GGA-PBEsol gives GeSi$_{5}$N$_{8}$ in Pm ((100)-plane biaxial strain: -1.2%) a lowest Γ-point phonon frequency excluding acoustic modes (imaginary reported as negative) of 149.5 cm-1, an ε$_{∞}$ (isotropic average) of 4.419 and a static refractive index n(0) averaged over directions of 2.102.

GGA-PBEsol predicts that Zn$_{4}$Te$_{3}$S in P-43m (under biaxial strain of -2.4% in the (001) plane, other dimensions fixed) (remark: doubtful) has a static ε$_{r}$ of 10.8.

GGA-PBEsol gives MoSeO4 in P2/m (at 7.5 GPa) a computed bandgap energy of 0.00 eV.

HSE06@PBE gives MgCd$_{2}$Te$_{3}$ in P3m1 ((0001)-plane biaxial strain: +1%) a computed E$_{g}$^dir of 1.819 eV.